Calculated properties

rev-vdW-DF2 predicts that CH3CC adsorbed on Al/Cu-terminated θ-CuAl2 (101) slab has a nearest surface Al distance from adsorbate C of 2.02 Å, a maximum C–C bond distance in the adsorbate of 1.51 Å and a C-H bond length of the adsorbed species of 1.10 Å. ωB97M-V/SMD//B3LYP-D4 predicts that the H3PO4-assisted Si-O hydrolysis step in aqueous etching of SiO2 (modeled by the Si(OSiH3)(OH)2-OH cluster) (3 additional explicit water molecules, 1 M etchant, associative mechanism) (remark: this method missed its lab check) has an electronic energy of the reactant complex relative to the isolated reactants of -49.2 kJ/mol, an electronic energy of TS1 (Si–O bond formation and H transfer) relative to the separated reactants of 5.6 kJ/mol, an E_elec rel. to isolated reactants (INT, adduct) of 4.7 kJ/mol, an electronic energy change from the separated reactants to the second transition state, in which the Si–O bond is cleaved and 2 H transfers take place of 9.3 kJ/mol and an electronic energy ΔE of the product complex referenced to the free reactants of -44.5 kJ/mol. RPBE ΔSCF on r2SCAN+rVV10 geometries predicts that a Cl atom (bonded to Si, and to Ta of the surface; one of 2 alike) of intact adsorbed SiH2Cl2 on bare cubic TaN(100), distorted (coverage 0.65 per nm²) (remark: its lab check passed, but had no case like this; the thin slab distorts; the surface is metastable, as it has a lower form; the slab is probably too thin, so it may be 0.4 eV off; at best metastable, as a reacted form is lower) has a Cl 2p3/2 BE (vs. EF, one-point calibration to experiment) of 199.82 eV. optB86b-vdW on r2SCAN geometries gives Sc diffusion by exchange with a vacancy in TaC [Fm-3m] (substitutional on the Ta site, paired with a Ta vacancy, chemical potentials limited by the elemental phases or spontaneous vacancy formation, competing compounds neglected) (remark: the same calculation in r2SCAN missed its lab check; a saddle isn't fully relaxed; diffusion in real samples may be far faster) a diffusion activation energy at the equilibrium vacancy concentration under Ta-rich conditions of 8.85 eV and a diffusion activation energy at the equilibrium vacancy concentration under C-rich conditions of 8.26 eV. dielectric-dependent r2SCAN hybrid on r2SCAN geometries predicts that Mg on Si's site at the threading edge (a-type) dislocation in SiC [P63mc] (4H polytype, Burgers vector 1/3⟨11-20⟩, line along [0001], glide plane (1-100), lowest core structure found, one defect per 10.1 Å of line) (remark: the same calculation in r2SCAN missed its lab check in Si; may not be converged with the cell's size; a better reconstructed core would probably bind less) has a defect–dislocation interaction energy at EF = Eg/2 above the VBM, attraction counted as positive, charge 0 at the core and -2 in bulk of 3.23 eV. DD-PBE0 on HSE06 geometries gives a Ca-on-Ga substitution adjacent to a Sc-on-Ga substitution (Ca_Ga–Sc_Ga) in wurtzite GaN [P6_3mc] (charge +1, spin 1, about Cs symmetry, nucleus: Sc with 4 N at 2.02 to 2.08 Å, part of the defect, 4.84 Å from the atom with the most spin) (remark: not checked against measurements) a ⁴⁵Sc quadrupolar coupling constant CQ of 7.51 MHz. PBEsol predicts that the band of the antisymmetric La-O stretch of O bonded to Hf and three La (one mode per cell) at the reacting site after the step O-HfCl3* + H2O → O-HfCl2(OH)* + HCl (earlier: HfCl4 binds at O-H and loses Cl as HCl) on hydroxylated hexagonal La2O3(0001) at a coverage of 10.0 OH per nm² (1.2 nm² surface cell) (remark: not checked against measurements; one of several forms of this termination; the product may have lower forms; less sure, as it couples to atoms that were held) has an out-of-plane IR intensity per cell of 0.0 km/mol. DD-PBE0 on HSE06 geometries predicts that C at a substitutional site adjacent to In at a substitutional site (C_Si–In_Si) in diamond cubic Si (charge state 0, total spin 1/2, point group approx. Cs) (remark: the cell is far too small for this state) has a total carbon spin population of 0.01 electrons, a total indium spin population of 0.05 electrons and a total silicon spin population of 0.94 electrons. r²SCAN predicts that an In atom (bonded to 5 O; to 6 O without the defect; 2.33 Å from the defect) at an O vacancy (charge 0; the missing O was bonded to 1 In, 2 Ga and 1 Zn; nearest metals Ga at 1.5 Å, Zn at 1.7 Å, Ga at 2.3 Å, In at 2.3 Å and Ga at 3.5 Å) in amorphous indium gallium zinc oxide with an atomic ratio of In:Ga:Zn = 1:4:1 (remark: not checked against measurements; a learned potential made the glass; with the core hole its sign may differ) has an initial-state In 1s core-level binding energy shift relative to the In average in the defect-free film of 0.66 eV and an initial-state contribution to the In 1s binding energy shift, referenced to the same atom with no defect present of 0.23 eV. rev-vdW-DF2 gives the elementary step CCF3* + * → CCF2* + F* on Rh(100) (remark: this method missed its lab check) a transition-state energy relative to the adsorbed reactant of 0.97 eV. CCSD(T) with measured sublimation enthalpies gives the reaction Ru(Me-amd)2(CO)2(g) + 4 H2O(g) → Ru(s) + 4 HCN(g) + 6 CO(g) + 11 H2(g) (Me-amd: N,N'-dimethylacetamidinate) a 298 K reaction enthalpy of 11.28 eV. B3LYP-D4/C-PCM predicts that the aqueous cleavage of the Si-Si bond of Si(OH)3-SiH2BH3⁻ (a cluster model of boron-doped silicon) by water (3 additional explicit water molecules, pure water, associative mechanism) (remark: this method missed its lab check) has a Gibbs free energy at 25 °C of the upper point relative to the lower point (points taken from the ωB97M-V barrier) of 170.2 kJ/mol. PBEsol on HSE06 geometries gives Hf on Al's site next to Ti on Al's site in wurtzite AlN [P63mc] (charge 0, spin 1, about C1 symmetry, nucleus: Al with 4 N at 1.87 to 1.90 Å, 5.32 Å from the atom with the most spin) a ²⁷Al CQ of -2.83 MHz and a Voronoi spin population of the atom of 0.007 electrons. DD-r2SCAN predicts that an Y-on-Hf substitution adjacent to Li at an interstitial site (Y_Hf–Li_i) in monoclinic HfO2 [P2_1/c] (most stable configuration of each charge state) (remark: not checked against measurements) has a relaxation volume ΔV_rel of the 0 charge state of 9.9 Å^3, a strain derivative of the formation energy in charge state 0 under tensile biaxial strain in the (001) plane of -182 meV/% and a formation energy change per unit tensile strain under [100] uniaxial stress, defect charge 0 of -87 meV/%. RPBE//rev-vdW-DF2 gives CH3CH2CH3* → CH3CHCH3* + H* on the Ni/Si-terminated NiSi(010) surface (lattice parameters b < a < c) (remark: the reactant is unbound in this method, so this means little) a transition-state energy relative to the adsorbed reactant of 1.54 eV. rev-vdW-DF2 gives the dissociation of adsorbed CoCl2 into adsorbed CoCl and Cl on C2H5-precovered Al/Co-terminated CoAl(110) (5.5 C2H5/nm²) (supercell area of 0.91 nm²) (remark: this method missed its lab check on clean surfaces' barriers; the saddle has no imaginary mode on a rigid slab; the layer rearranges into a higher form than its reference, and a lower one may exist; the search may have missed a lower arrangement of the layer) an energy of the activated complex relative to the reactant in the gas phase of -1.81 eV. r²SCAN gives a Zr-on-Ti substitution (Zr_Ti) in Ti5Si3 [P6_3/mcm] (energetically preferred site among the inequivalent ones) (remark: not checked against measurements) a heat of solution of zirconium (references: bulk Zr and bulk Ti) of -0.10 eV. RPBE//r2SCAN+rVV10 predicts that the reaction Cl* + H* → HCl(g) (recombinative desorption) at the two atoms of the upper terrace's last dimer (Ge-Cl and Ge-H) on otherwise clean silicon (001) surface with (2×1) terraces separated by rebonded SB steps (4.73 nm² supercell) (remark: r2SCAN+rVV10 missed its lab check on barriers; a structure isn't fully relaxed; the saddle may be that of another motion; the steps were kept buckled, though a level form with spins is lower in some methods) has an energy barrier of 1.50 eV, an energy barrier of the reverse surface reaction, from adsorbed products of 0.08 eV and an overall energy barrier including desorption (largest rise from any state to a later one) of 1.50 eV. HSE06 on r2SCAN geometries gives an In atom (bonded to 6 O; to 5 O without the defect; 3.88 Å from the defect) at an O vacancy (charge 0; the missing O was bonded to 4 In; nearest metals In at 2.0 Å, In at 2.1 Å, In at 2.2 Å, In at 2.6 Å and Ga at 3.5 Å) in amorphous In-Ga-Zn oxide (In:Ga:Zn = 3:1:2) (remark: such values missed their lab check, which had only other elements; a learned potential made the glass; includes a lasting rearrangement of the glass) a ¹¹⁵In NMR quadrupolar coupling parameter C_Q of -191 MHz. r2SCAN ΔSCF gives an O atom (neighbours Ga at 1.88 Å (which has 6 O), In at 2.20 Å (5 O), In at 2.25 Å (6 O), In at 2.26 Å (6 O); 2.52 Å from the defect) at interstitial H (charge -1; as H on metal; nearest metals In at 1.8 Å, In at 1.9 Å, In at 3.0 Å, In at 3.1 Å and In at 3.1 Å) in amorphous oxide of In and Ga in the atomic ratio 3:1 (remark: not checked against measurements; a learned potential made the glass; usually not the lowest form at this charge; without the cell's charged background, about 0.2 eV higher per unit of positive charge) an O 1s BE shift vs. mean O BE of the defect-free film of -0.44 eV. RPBE predicts that Pd at the coincidence interface of Cu(111) with Al-terminated wurtzite AlN(0001) (one solute atom per 0.72 nm², matched at 13:9 surface cells, rotated by 13.9°, AlN strained by -2.2% and -2.2%) (remark: not checked against measurements; an idealized interface, with no sites tried inside the AlN) has an E_seg,min (from a bulk Cu substitutional site, negative if bound) of -0.37 eV. rev-vdW-DF2 predicts that the band of the bend of OH bonded to In and Zn (the higher in wavenumber of 2 such; one mode per cell) at the reacting site before the step O-H* + O-SiH2(NHtBu)* → (O)2SiH2* + tBuNH2 (earlier: SiH2(NHtBu)2 binds at O-H and loses NHtBu as tBuNH2) on amorphous InGaZnO4 surface carrying 6.9 × 10¹⁴ OH/cm² (1.2 nm² surface cell) (remark: not checked against measurements; one small patch, and a learned potential made the glass) has an out-of-plane IR intensity per cell of 0.1 km/mol. r²SCAN predicts that rock salt ZnO with Li on 16.7% of the cation sites and In on 16.7% of the cation sites (stress-free, one quasi-random Zn32Li8In8O48 cell) (remark: not checked against measurements) has an a-axis lattice parameter of 4.317 Å. r2SCAN+rVV10 predicts that the reaction Si-H + HBr → Si-Br + H2 of one molecule with one Si-H bond in amorphous hydrogenated silicon carbonitride (a-SiCN:H) containing 21 at.% hydrogen (Si46N32C26H28 model) (at one 1.49 Å bond picked as typical, with the attacked Si bonded to 1 H, 1 N and 2 C, and the leaving H to 1 Si, with the molecule beside it, before it reacts) (remark: the glass is a bond-switching model) has a d(Si–H) between the attacked and leaving atoms of 1.46 Å, a distance from the molecule-derived Br to the attacked Si site of 3.15 Å, a distance of the transferred hydrogen atom from the molecule's bromine atom of 1.44 Å and an internuclear distance r between the leaving and transferred H atoms of 1.92 Å.